{"formula": "orthorhombic Pbcn Hf₀.₅Zr₀.₅O₂", "case": "clamped to the polar phase's (011) plane at +3% biaxial strain, in its own lowest orientation, one quasi-random Hf16Zr16O64 cell", "xc": "r2SCAN+rVV10", "remark": "not checked against measurements", "energy relative to the polar orthorhombic Pca2_1 film [meV per formula unit]": 68.9}